orthorhombic hafnium zirconate (HfZrO4) (space group Cmmm), lead atom occupying a hafnium lattice site
functional: DFT-r2SCAN
remark: this charge state isn't settled
r_min(Pb–O), charge state q = +1: 2.12 Å
off-center displacement of Pb (charge state +1): 0.11 Å